Computed values

| Compound | Method | Smallest bond length between C of the adsorbate and Pt of the surface [Å] | Maximum C-C bond length within the adsorbate [Å] | C–O bond length in the adsorbate [Å] |
|---|---|---|---|---|
| CCHCH₂CHCCH₂CH₂CO_ads on platinum (111) | rev-vdW-DF2 | 1.97 | 1.53 | 1.21 |